First-principles data

## Zr2AuGa3 (R-3m)
r2SCAN results
formation enthalpy: -0.58 eV per atom

## NiZnSi6N6 (Fm-3m)
vdW-DF2 results
remark: doubtful: it includes the strain energy of another functional's geometry
formation enthalpy: 0.86 eV per atom